{"compound": "SrCaF4", "space_group": "Fd-3m", "method": "DFT (PBEsol)", "cell volume per atom [Å3/atom]": 14.6}